Relaxed structures from a DFT study of these cases:
- an N vacancy with added OH near the interface of Si3N4 on Si(001)
- an N vacancy near the interface of Si3N4 on Si(001)

They can include metastable forms and reference structures, such as a clean host or a free molecule. Learned potentials proposed many of the starting structures, and made any amorphous part.

A periodic cell (H19N71OSi163, charge -2), relaxed in r2SCAN:
254
Lattice="11.5491 0 0 0 11.5491 0 0.5542 0.4135 28.1478" pbc="T T T"
N 6.859 3.516 0.016
N 11.401 5.005 0.063
Si 6.579 8.932 0.056
N 6.571 10.621 0.12
H 0.134 5.954 0.277
N 4.044 3.911 0.458
N 4.17 0.203 0.566
Si 9.722 0.438 0.807
Si 9.933 4.537 0.978
Si 9.726 8.444 0.988
Si 2.482 3.449 1.143
Si 5.646 3.785 1.215
Si 2.56 11.506 1.239
Si 2.824 7.72 1.318
Si 5.657 11.401 1.415
Si 5.215 7.817 1.541
Si 9.977 2.359 2.216
Si 2.133 5.661 2.337
Si 9.776 6.374 2.372
Si 5.893 5.795 2.507
Si 9.635 10.195 2.483
Si 5.997 1.909 2.575
Si 2.166 9.626 2.571
Si 2.268 1.796 2.696
Si 5.723 9.663 2.924
Si 8.041 2.165 3.714
Si 0.192 6.053 3.698
Si 0.207 2.148 3.784
Si 7.879 6.045 3.767
Si 0.105 9.881 3.765
Si 3.969 5.774 3.882
Si 7.828 9.845 3.946
Si 4.145 1.936 4.043
Si 3.844 9.727 4.212
Si 0.191 4.11 5.109
Si 7.935 4.078 5.116
Si 0.173 7.925 5.145
Si 0.169 0.227 5.189
Si 7.896 0.275 5.212
Si 7.856 7.887 5.239
Si 4.046 3.93 5.299
Si 3.948 7.7 5.323
Si 4.004 0.124 5.475
Si 9.836 4.066 6.514
Si 9.81 0.195 6.584
Si 2.067 4.036 6.568
Si 6.021 4.04 6.555
Si 2.021 7.85 6.621
Si 5.932 7.847 6.598
Si 9.812 7.868 6.551
Si 2.016 0.206 6.677
Si 6.01 0.199 6.665
Si 9.816 2.157 7.905
Si 9.809 5.959 7.93
Si 9.805 9.794 7.926
Si 2.049 2.155 7.979
Si 5.974 2.154 7.968
Si 2.055 5.938 7.965
Si 5.964 5.938 7.95
Si 2.066 9.782 7.967
Si 5.969 9.776 7.957
Si 4.013 2.162 9.294
Si 7.91 2.164 9.301
Si 11.691 2.161 9.34
Si 4.013 5.97 9.288
Si 7.88 5.964 9.304
Si 11.706 5.953 9.334
Si 4.017 9.797 9.296
Si 7.887 9.78 9.312
Si 11.707 9.776 9.336
Si 4.02 0.2 10.605
Si 7.885 0.208 10.607
Si 11.716 0.196 10.632
Si 4.006 4.079 10.679
Si 7.873 4.072 10.703
Si 11.715 4.075 10.732
Si 4.014 7.874 10.687
Si 7.864 7.864 10.696
Si 11.718 7.857 10.727
Si 5.948 0.255 11.936
Si 2.104 0.232 11.965
Si 5.919 4.095 12.042
Si 9.794 11.699 11.968
Si 2.11 4.107 12.08
Si 9.79 4.081 12.071
Si 9.774 7.816 12.063
Si 2.109 7.878 12.092
Si 5.931 7.901 12.063
Si 5.863 2.147 13.348
Si 9.805 2.084 13.278
Si 9.766 9.77 13.334
Si 2.069 9.885 13.336
Si 5.948 9.914 13.306
Si 2.153 2.14 13.357
Si 5.935 5.984 13.472
Si 9.788 5.952 13.533
Si 2.141 5.985 13.55
Si 7.852 2.03 14.548
Si 11.739 2.049 14.605
Si 4.011 10.12 14.626
Si 7.851 9.768 14.69
Si 11.682 9.772 14.689
Si 3.998 2.267 14.848
Si 7.819 5.875 14.897
Si 11.734 5.958 14.912
Si 4.098 6.072 14.965
Si 4.128 8.27 15.961
Si 7.824 11.737 15.962
Si 11.559 11.713 15.981
Si 7.897 3.775 16.068
Si 11.731 3.865 16.06
Si 7.764 7.886 16.145
Si 3.901 0.364 16.235
Si 11.83 7.957 16.216
Si 4.13 4.11 16.403
H 9.615 9.778 17.201
Si 9.666 0.687 17.339
Si 9.828 3.159 17.266
Si 9.743 8.281 17.3
Si 2.348 8.566 17.393
Si 5.973 11.719 17.395
Si 2.021 3.845 17.501
Si 5.898 8.545 17.47
Si 1.803 11.607 17.453
Si 6.189 3.267 17.614
H 2.413 2.488 17.955
N 6.04 10.148 18.201
N 2.071 10.089 18.272
N 6.272 1.574 18.451
N 2.758 7.346 18.571
O 1.049 0.921 18.697
N 5.649 7.37 18.741
H 6.382 6.667 18.792
N 9.809 3.993 18.86
H 6.795 10.112 18.899
N 6.666 4.334 18.966
N 1.334 4.626 18.969
H 11.576 7.169 18.968
Si 4.188 6.803 19.417
N 4.029 5.069 19.472
N 11.103 9.865 19.509
Si 9.866 11.106 19.484
Si 1.359 7.265 19.593
Si 9.822 8.653 19.607
Si 8.244 4.046 19.673
Si 11.348 4.19 19.715
Si 1.23 10.09 19.827
N 8.683 9.97 20.09
Si 6.424 1.667 20.205
Si 5.388 4.269 20.201
Si 0.565 1.145 20.25
Si 2.48 4.886 20.303
N 10.481 0.687 20.573
N 7.833 2.598 20.622
N 0.463 2.808 20.585
N 1.647 8.681 20.58
N 5.117 2.674 20.716
H 9.874 1.461 20.828
N 1.767 6.308 20.904
H 4 10.215 20.903
N 9.323 7.704 20.997
N 1.538 11.419 20.967
N 8.418 5.019 21.096
H 6.127 8.624 21.053
N 10.987 5.005 21.245
N 4.183 7.143 21.201
N 6.008 0.519 21.494
H 6.535 5.763 21.613
Si 2.609 7.707 21.567
Si 8.351 9.146 21.599
N 5.806 5.063 21.683
Si 9.637 6.1 21.684
N 3.111 4.323 21.827
N 6.625 9.155 21.767
N 4.008 10.349 21.916
Si 11.269 3.438 22.005
Si 8.304 3.565 22
Si 4.905 1.748 22.157
Si 4.307 5.667 22.218
Si 5.723 10.531 22.297
Si 2.669 11.408 22.302
N 3.195 1.517 22.384
N 9.796 2.767 22.389
H 11.62 8.725 22.48
Si 2.53 3.051 22.839
H 11.051 11.485 22.807
N 11.338 7.947 23.065
N 0.838 2.981 23.183
N 2.446 8.059 23.155
N 8.982 9.495 23.226
N 9.329 6.37 23.424
N 7.999 3.771 23.715
N 8.244 0.907 23.849
N 5.464 1.998 23.814
Si 9.843 8.047 23.834
N 10.919 11.467 23.82
Si 9.118 2.382 23.904
N 4.237 5.907 23.92
N 2.145 10.796 23.886
Si 1.13 7.401 23.95
N 6.076 10.788 24.006
N 1.378 5.755 24.081
H 4.474 7.889 24.249
Si 9.249 11.039 24.174
Si 6.61 0.848 24.443
N 3.091 3.487 24.379
Si 2.7 9.203 24.378
H 0.613 5.239 24.506
Si 8.413 5.288 24.481
Si 2.841 5.165 24.741
N 4.337 8.775 24.727
Si 12 2.707 24.819
Si 0.816 11.497 24.8
N 7.064 6.266 24.88
Si 5.517 5.602 25.019
N 10.296 2.474 25.066
Si 4.484 2.758 25.067
Si 5.593 9.735 25.297
N 1.424 8.384 25.363
N 1.303 1.455 25.531
N 10.113 8.363 25.561
N 5.253 4.102 25.788
N 8.822 10.804 25.849
N 11.966 4.053 25.876
N 9.132 4.843 26.012
N 6.597 0.984 26.184
Si 10.33 3.686 26.246
N 11.895 10.678 26.169
N 3.94 1.693 26.306
N 7.004 8.809 26.273
Si 11.678 8.999 26.288
Si 6.789 7.047 26.44
Si 8.834 9.195 26.357
N 2.828 5.312 26.477
N 4.775 10.55 26.522
N 5.216 6.482 26.565
Si 2.32 1.689 26.936
Si 5.056 0.606 27.001
H 4.089 9.998 27.021
Si 8.023 11.912 27.029
Si 1.427 4.547 27.144
Si 4.454 5.031 27.068
H 10.309 3.228 27.631
Si 8.6 5.055 27.682
N 7.82 6.56 27.674
Si 12.011 11.049 27.846
N 9.064 1.307 27.879
N 2.07 3.157 27.92
H 2.999 8.326 28.034
N 11.619 9.213 28.049
N 2.053 11.859 27.989
H 7.746 2.96 28.11
H 8.402 7.291 28.074
N 8.857 8.982 28.065

A periodic cell (H19N71OSi163, charge -2), relaxed in r2SCAN:
254
Lattice="11.5491 0 0 0 11.5491 0 0.5542 0.4135 28.1478" pbc="T T T"
N 6.843 3.526 0.008
N 11.384 5.018 0.061
Si 6.563 8.943 0.053
N 6.551 10.631 0.112
H 0.115 5.968 0.274
N 4.029 3.922 0.449
N 4.156 0.215 0.56
Si 9.708 0.445 0.801
Si 9.919 4.549 0.981
Si 9.714 8.449 0.98
Si 2.469 3.461 1.141
Si 5.631 3.793 1.21
Si 2.548 11.516 1.238
Si 2.821 7.728 1.321
Si 5.644 11.412 1.409
Si 5.21 7.825 1.543
Si 9.971 2.365 2.214
Si 2.131 5.668 2.339
Si 9.773 6.384 2.374
Si 5.89 5.801 2.505
Si 9.634 10.201 2.478
Si 5.992 1.917 2.57
Si 2.167 9.635 2.572
Si 2.266 1.806 2.696
Si 5.723 9.673 2.921
Si 8.038 2.165 3.712
Si 0.192 6.055 3.698
Si 0.205 2.148 3.782
Si 7.878 6.045 3.766
Si 0.106 9.884 3.763
Si 3.971 5.776 3.883
Si 7.83 9.847 3.944
Si 4.146 1.938 4.043
Si 3.848 9.73 4.214
Si 0.204 4.111 5.106
Si 7.946 4.078 5.115
Si 0.187 7.926 5.142
Si 0.179 0.226 5.191
Si 7.907 0.273 5.215
Si 7.866 7.887 5.238
Si 4.06 3.931 5.301
Si 3.96 7.701 5.324
Si 4.017 0.125 5.479
Si 9.852 4.06 6.509
Si 9.827 7.863 6.546
Si 9.824 0.186 6.589
Si 2.082 4.03 6.57
Si 6.038 4.04 6.559
Si 2.034 7.843 6.623
Si 5.946 7.843 6.6
Si 2.029 0.2 6.682
Si 6.025 0.195 6.672
Si 9.844 2.154 7.904
Si 9.842 5.952 7.922
Si 9.828 9.78 7.93
Si 2.075 2.15 7.982
Si 6.002 2.153 7.972
Si 2.083 5.931 7.967
Si 5.992 5.936 7.958
Si 2.089 9.772 7.971
Si 5.992 9.767 7.962
Si 4.042 2.155 9.297
Si 7.946 2.162 9.302
Si 11.72 2.152 9.344
Si 0.185 5.937 9.334
Si 4.04 5.957 9.296
Si 7.923 5.956 9.301
Si 0.184 9.757 9.342
Si 4.041 9.779 9.301
Si 7.911 9.755 9.32
Si 4.055 0.187 10.599
Si 7.931 0.196 10.59
Si 11.75 0.182 10.63
Si 4.04 4.067 10.69
Si 7.921 4.074 10.708
Si 11.752 4.064 10.739
Si 7.92 7.836 10.717
Si 11.755 7.832 10.734
Si 4.05 7.858 10.701
Si 5.997 0.227 11.911
Si 2.141 0.216 11.96
Si 5.967 4.087 12.04
Si 9.831 11.688 11.965
Si 2.144 4.089 12.095
Si 9.835 4.084 12.086
Si 2.142 7.847 12.105
Si 5.979 7.835 12.069
Si 9.835 7.807 12.101
Si 6.068 9.864 13.249
Si 5.933 2.125 13.31
Si 9.84 2.074 13.268
Si 2.122 9.865 13.325
Si 2.181 2.116 13.36
Si 9.852 9.78 13.36
Si 5.941 5.934 13.528
Si 9.848 5.941 13.58
Si 2.174 5.957 13.583
Si 7.899 2.01 14.549
Si 4.133 9.998 14.513
Si 11.755 2.049 14.604
Si 7.927 9.756 14.696
Si 11.767 9.83 14.734
Si 4.077 2.208 14.785
Si 7.856 5.853 14.91
Si 11.802 5.962 14.987
Si 4.087 5.981 15.066
Si 4.118 0.235 16.037
Si 4.163 8.247 15.975
Si 7.94 11.726 15.98
Si 7.907 3.753 16.07
Si 11.76 3.83 16.097
Si 7.81 7.87 16.143
Si 11.685 11.774 16.067
Si 0.341 8.021 16.249
Si 4.099 3.918 16.483
H 9.615 9.794 17.214
Si 2.139 0.277 17.295
Si 9.833 3.16 17.273
Si 9.78 8.299 17.294
Si 9.751 0.707 17.398
Si 2.403 8.752 17.407
Si 6.076 11.693 17.376
Si 5.947 8.533 17.469
Si 6.204 3.231 17.62
Si 1.987 3.417 17.59
O 2.187 1.804 18.032
N 6.093 10.134 18.193
N 2.131 10.337 18.297
N 6.29 1.552 18.45
N 2.818 7.457 18.53
H 6.417 6.671 18.82
H 11.627 7.154 18.844
N 5.695 7.384 18.762
N 9.796 4.004 18.859
H 6.835 10.085 18.905
H 11.864 0.763 18.968
N 6.668 4.324 18.956
N 1.383 4.378 18.985
N 4.04 5.108 19.437
Si 4.209 6.842 19.404
Si 1.385 7.342 19.496
N 11.07 9.897 19.526
Si 9.806 8.652 19.6
Si 9.795 11.11 19.57
Si 8.239 4.046 19.683
Si 11.329 4.135 19.728
Si 1.205 10.18 19.796
N 8.62 9.923 20.055
Si 6.407 1.675 20.205
Si 5.381 4.289 20.18
Si 2.492 4.891 20.247
Si 11.833 1.073 20.421
N 1.642 8.737 20.506
N 7.809 2.609 20.643
N 11.842 2.736 20.619
N 5.097 2.694 20.698
N 1.756 6.334 20.777
N 10.256 0.54 20.884
H 3.967 10.268 20.875
N 9.303 7.701 20.991
H 6.09 8.648 21.035
N 1.465 11.469 20.978
N 8.402 5.029 21.102
H 9.642 1.3 21.168
N 10.985 5.012 21.236
N 4.158 7.168 21.188
N 5.98 0.535 21.489
Si 2.573 7.732 21.508
H 6.509 5.789 21.603
Si 8.311 9.135 21.591
N 5.782 5.086 21.668
Si 9.629 6.106 21.681
N 3.075 4.359 21.803
N 6.583 9.165 21.763
N 3.966 10.387 21.891
Si 11.212 3.458 22.032
Si 8.251 3.592 22.024
Si 4.877 1.77 22.145
Si 4.28 5.694 22.203
Si 5.685 10.548 22.289
Si 2.633 11.448 22.292
N 3.167 1.55 22.37
N 9.741 2.816 22.44
H 11.578 8.746 22.468
Si 2.499 3.084 22.823
H 11.001 11.467 22.819
N 11.302 7.954 23.038
N 2.4 8.08 23.101
N 0.807 3 23.184
N 8.948 9.501 23.215
N 9.312 6.374 23.422
N 7.933 3.794 23.743
N 5.434 2.011 23.804
Si 9.815 8.058 23.825
N 10.89 11.468 23.834
N 8.213 0.925 23.854
Si 9.065 2.411 23.941
N 4.215 5.93 23.907
Si 1.1 7.415 23.918
N 2.117 10.82 23.869
N 6.042 10.802 23.997
N 1.357 5.77 24.063
H 4.444 7.901 24.228
Si 9.219 11.051 24.171
Si 2.668 9.218 24.335
Si 6.577 0.859 24.438
N 3.07 3.51 24.361
H 0.594 5.257 24.498
Si 8.386 5.309 24.489
Si 2.82 5.186 24.732
N 4.304 8.793 24.694
Si 11.97 2.721 24.822
Si 0.791 11.511 24.8
N 7.041 6.293 24.879
Si 5.494 5.623 25.009
N 10.264 2.489 25.083
Si 4.457 2.776 25.056
N 1.398 8.399 25.326
Si 5.558 9.746 25.286
N 1.278 1.47 25.529
N 10.093 8.378 25.549
N 5.228 4.121 25.775
N 8.795 10.815 25.844
N 11.945 4.071 25.873
N 9.114 4.868 26.016
N 6.572 0.995 26.179
N 11.89 10.685 26.169
N 3.917 1.71 26.298
Si 10.311 3.71 26.254
N 6.978 8.824 26.271
Si 11.662 9.008 26.274
Si 6.762 7.065 26.44
Si 8.813 9.206 26.352
N 2.807 5.327 26.469
N 4.742 10.563 26.511
N 5.189 6.5 26.558
Si 2.299 1.702 26.935
Si 5.031 0.618 26.994
H 4.053 10.015 27.01
Si 8.001 11.923 27.024
Si 1.409 4.561 27.141
Si 4.434 5.046 27.06
H 10.291 3.251 27.64
Si 8.58 5.073 27.686
N 7.792 6.574 27.676
Si 11.999 11.052 27.845
N 9.046 1.314 27.876
N 2.053 3.172 27.918
H 2.994 8.332 28.037
N 11.606 9.212 28.037
N 2.038 11.872 27.99
H 7.733 2.972 28.103
H 8.373 7.305 28.076
N 8.842 8.992 28.059

A periodic cell (H19N71OSi163, charge -1, net moment 1 μB), relaxed in r2SCAN:
254
Lattice="11.5491 0 0 0 11.5491 0 0.5542 0.4135 28.1478" pbc="T T T"
N 6.873 3.519 0.03
Si 6.584 8.936 0.049
N 11.416 5.01 0.076
N 6.583 10.625 0.13
H 0.124 5.973 0.255
N 4.05 3.921 0.466
N 4.176 0.212 0.577
Si 9.73 0.446 0.804
Si 9.942 4.542 0.975
Si 9.732 8.454 0.984
Si 2.489 3.453 1.141
Si 5.652 3.792 1.216
Si 2.566 11.513 1.24
Si 2.822 7.726 1.324
Si 5.665 11.405 1.416
Si 5.218 7.829 1.545
Si 9.977 2.364 2.218
Si 2.131 5.665 2.34
Si 9.778 6.377 2.373
Si 5.89 5.805 2.508
Si 9.634 10.2 2.486
Si 6 1.915 2.578
Si 2.169 9.636 2.577
Si 2.272 1.805 2.701
Si 5.722 9.673 2.932
Si 8.04 2.172 3.722
Si 0.19 6.061 3.702
Si 0.208 2.157 3.787
Si 7.877 6.055 3.771
Si 0.103 9.891 3.769
Si 3.968 5.78 3.886
Si 4.147 1.942 4.049
Si 7.827 9.855 3.956
Si 3.843 9.742 4.22
Si 0.182 4.117 5.112
Si 7.926 4.087 5.117
Si 0.165 7.934 5.144
Si 0.164 0.237 5.189
Si 7.888 0.285 5.218
Si 7.851 7.894 5.242
Si 4.042 3.937 5.299
Si 3.947 7.71 5.32
Si 3.997 0.137 5.484
Si 9.823 4.075 6.516
Si 9.804 0.206 6.587
Si 2.059 4.047 6.566
Si 6.013 4.047 6.559
Si 2.018 7.863 6.617
Si 5.927 7.855 6.601
Si 9.804 7.876 6.556
Si 2.008 0.223 6.683
Si 6.001 0.21 6.67
Si 9.8 2.169 7.917
Si 9.8 5.964 7.938
Si 9.795 9.805 7.933
Si 2.029 2.17 7.987
Si 5.962 2.163 7.977
Si 2.046 5.949 7.963
Si 5.955 5.947 7.958
Si 2.058 9.794 7.97
Si 5.957 9.789 7.96
Si 3.996 2.178 9.299
Si 7.891 2.172 9.314
Si 11.674 2.176 9.349
Si 3.999 5.98 9.292
Si 7.871 5.97 9.312
Si 11.698 5.956 9.336
Si 4.009 9.808 9.3
Si 7.871 9.793 9.313
Si 11.698 9.786 9.334
Si 4.005 0.213 10.605
Si 7.871 0.217 10.617
Si 11.705 0.205 10.63
Si 3.985 4.09 10.687
Si 7.848 4.08 10.715
Si 11.704 4.084 10.744
Si 3.999 7.885 10.689
Si 7.84 7.88 10.686
Si 11.701 7.863 10.715
Si 5.929 0.26 11.949
Si 2.09 0.24 11.971
Si 9.75 7.841 12.043
Si 9.788 11.71 11.976
Si 2.096 4.129 12.102
Si 5.891 4.121 12.064
Si 9.77 4.094 12.074
Si 2.082 7.875 12.086
Si 5.918 7.876 12.07
Si 9.806 2.096 13.287
Si 9.774 9.78 13.342
Si 2.064 9.882 13.332
Si 5.944 9.897 13.293
Si 2.145 2.146 13.364
Si 5.855 2.16 13.356
Si 5.81 5.988 13.528
Si 9.719 5.984 13.503
Si 2.141 6.009 13.567
Si 7.847 2.033 14.545
Si 11.741 2.069 14.621
Si 4.018 10.045 14.613
Si 7.849 9.758 14.677
Si 11.687 9.789 14.704
Si 3.994 2.165 14.844
Si 11.672 6.003 14.837
Si 7.758 5.876 14.872
Si 3.994 5.922 15.102
Si 4.097 8.189 15.919
Si 7.839 11.728 15.945
Si 11.664 3.942 16.005
Si 11.596 11.735 16.007
Si 7.87 3.776 16.064
Si 7.754 7.872 16.134
Si 3.947 0.263 16.197
Si 11.822 7.956 16.215
Si 3.961 3.394 16.879
H 9.608 9.78 17.172
Si 9.678 0.697 17.316
Si 9.812 3.183 17.253
Si 1.947 4.529 17.309
Si 9.733 8.285 17.296
Si 5.87 8.505 17.437
Si 2.357 8.569 17.393
Si 1.884 11.636 17.443
Si 6.011 11.675 17.405
Si 6.23 3.176 17.663
H 3.625 2.178 17.765
N 6.055 10.097 18.182
N 2.084 10.107 18.271
N 6.368 1.497 18.483
O 1.291 1.116 18.643
N 2.755 7.36 18.591
H 6.363 6.614 18.736
N 5.649 7.339 18.719
N 9.813 3.996 18.86
H 6.806 10.043 18.881
N 6.679 4.305 18.968
N 1.314 4.664 18.963
H 11.573 7.184 18.991
Si 4.192 6.793 19.414
N 4.026 5.058 19.47
N 11.123 9.874 19.486
Si 9.898 11.125 19.456
Si 1.358 7.272 19.616
Si 9.831 8.672 19.607
Si 8.253 4.044 19.682
Si 11.348 4.216 19.713
Si 1.247 10.088 19.825
N 8.718 10.009 20.11
Si 0.67 1.211 20.172
Si 6.464 1.64 20.228
Si 5.391 4.25 20.195
Si 2.477 4.874 20.307
N 10.57 0.762 20.445
N 7.858 2.594 20.637
N 0.52 2.861 20.587
N 1.65 8.689 20.601
H 9.957 1.54 20.671
N 5.14 2.652 20.708
N 1.782 6.308 20.917
H 4.024 10.21 20.902
N 1.568 11.443 20.923
N 9.334 7.722 20.998
N 8.424 5.026 21.099
H 6.14 8.608 21.076
N 10.988 5.021 21.249
N 4.199 7.141 21.198
N 6.033 0.513 21.521
H 6.548 5.744 21.596
Si 2.629 7.708 21.572
Si 8.368 9.164 21.603
N 5.813 5.051 21.674
Si 9.639 6.113 21.684
N 3.126 4.32 21.828
N 6.643 9.159 21.772
N 4.021 10.349 21.915
Si 11.29 3.452 22.006
Si 8.327 3.57 22.004
Si 4.919 1.746 22.16
Si 4.322 5.665 22.214
Si 5.735 10.528 22.308
Si 2.68 11.414 22.281
N 3.208 1.519 22.385
N 9.821 2.77 22.39
H 11.635 8.723 22.473
Si 2.544 3.053 22.842
H 11.064 11.505 22.808
N 11.35 7.955 23.071
N 0.853 2.988 23.189
N 2.463 8.058 23.16
N 8.995 9.505 23.235
N 9.335 6.382 23.426
N 8.02 3.777 23.719
N 5.474 2.002 23.82
Si 9.854 8.056 23.835
N 10.928 11.482 23.82
N 8.256 0.914 23.857
Si 9.138 2.385 23.903
N 4.252 5.908 23.919
N 2.148 10.801 23.87
Si 1.143 7.405 23.951
N 6.087 10.79 24.018
N 1.39 5.759 24.085
Si 9.261 11.047 24.178
H 4.48 7.896 24.261
Si 6.621 0.852 24.446
N 3.103 3.49 24.384
Si 2.708 9.211 24.372
H 0.623 5.242 24.502
Si 8.427 5.296 24.482
Si 2.854 5.169 24.739
N 4.343 8.783 24.737
Si 12.012 2.713 24.821
Si 0.828 11.505 24.793
N 7.076 6.271 24.89
Si 5.528 5.606 25.02
N 10.308 2.477 25.073
Si 4.496 2.764 25.07
Si 5.597 9.742 25.306
N 1.434 8.392 25.365
N 1.315 1.46 25.534
N 10.124 8.368 25.566
N 5.265 4.107 25.796
N 11.976 4.059 25.882
N 8.836 10.812 25.859
N 9.144 4.852 26.017
N 6.605 0.987 26.191
Si 10.34 3.692 26.248
N 11.907 10.686 26.166
N 3.95 1.703 26.316
N 7.012 8.815 26.29
Si 11.687 9.007 26.284
Si 6.798 7.049 26.446
Si 8.847 9.201 26.361
N 2.839 5.316 26.48
N 4.785 10.554 26.538
N 5.224 6.488 26.571
Si 2.329 1.696 26.937
Si 5.064 0.613 27.005
H 4.08 10.011 27.018
Si 8.03 11.918 27.032
Si 1.437 4.555 27.145
Si 4.464 5.038 27.068
H 10.317 3.238 27.636
Si 8.608 5.06 27.682
N 7.823 6.563 27.69
Si 12.019 11.056 27.84
N 9.062 1.316 27.893
N 2.075 3.164 27.929
H 3 8.327 28.04
N 2.059 11.867 27.997
H 7.759 2.963 28.122
H 8.413 7.294 28.077
N 8.864 8.984 28.072
N 11.625 9.225 28.051
